Calculated properties

## magnesium iron oxide (Mg₃FeO₄) (space group C2/m)
PBEsol+DMFT at 600 K with no U on the anions, paramagnetic, at long wavelengths results
n(ω→0) from DMFT: 1.859

## strontium phosphide (SrP₈) (space group P-1)
r2SCAN results
net spin moment: 0.00 Bohr magnetons per atom

## sodium rhenium bromide (Na₂ReBr₆) (space group R-3)
r2SCAN+rVV10 results
heat of formation: -1.05 eV per atom

## PrIr₃Al₂ intermetallic (space group P6/mmm)
r2SCAN results
volume: 17.3 Å³/atom

## calcium zirconium titanium oxide (CaZrTi₂O₇) (space group P-1)
HSE06 results
calculated direct band gap: 4.77 eV
calculated band-gap energy (incl. SOC): 4.71 eV
D_calc: 4.47 g/cm3
formation energy ΔEcp relative to the most competing phases: -4 meV/atom

## scandium gallium oxide (ScGaO₃) (space group C2/m), temperature: 300
Boltzmann equation in r2SCAN results
lattice thermal conductivity (κxx + κyy + κzz)/3 at 300 K in r2SCAN: 22.5 W/(m K)
smallest eigenvalue of the κL tensor at 300 K (r2SCAN-BTE): 16.16 W/(m K)
lattice thermal conductivity anisotropy ratio κ_max/κ_min at 300 K (BTE, r2SCAN): 2.03
average relative linewidth ⟨Γ/ω⟩ at 300 K from the r2SCAN phonon Boltzmann equation: 0.99 %
coherence fraction κC/(κP + κC) at 300 K from r2SCAN BTE calculations: 1.31 %

## molybdenum chromium manganese boride (Mo₃Cr₂MnB₄) (space group Amm2)
r2SCAN results
net spin moment: 0.00 Bohr magnetons per atom

## Pb₄SnTeS₄ (space group R3m)
r2SCAN results
D_calc: 7.21 g/cm3
formation energy ΔEcp relative to the most competing phases: 30 meV/atom
energy of cohesion: 3.43 eV per atom

## beryllium aluminum sulfide (BeAl₂S₄) (space group I-42m)
perturbation theory (r2SCAN) results
electronic relative permittivity εel provided to AMSET: 4.7

## Rh2O3(II)-type Al₂O₃
r2SCAN results
modulus of elasticity in shear: 164 GPa
Young's modulus E: 406 GPa
observed: Al2O3 (R-3c): shear modulus = 162 GPa (isotropic average); Al2O3 (phase not stated): Young's modulus = 380 GPa (fiber)

## hafnium titanium nitride (Hf₂TiN₂) (space group R3m)
r2SCAN results
D_calc: 11.05 g/cm3
energy of cohesion: 6.99 eV per atom
density of states at the Fermi level: 0.276 per eV per atom

## CuZnW2O8 (space group P1)
r2SCAN+U results
remark: without scattering by spins
κL along a at 300 K (BTE, r2SCAN+U): 3.73 W/(m K)
κ_lat,b (300 K, BTE, r²SCAN+U): 5.87 W/(m K)
κph ∥ c (300 K, BTE, r2SCAN with Hubbard U): 2.84 W/(m K)
phonon thermal conductivity κph in the direction where it is highest, from the Boltzmann equation with r2SCAN+U at 300 K: 6.09 W/(m K)
average lattice thermal conductivity of the isotopically pure crystal at 300 K (BTE, r2SCAN+U): 4.21 W/(m K)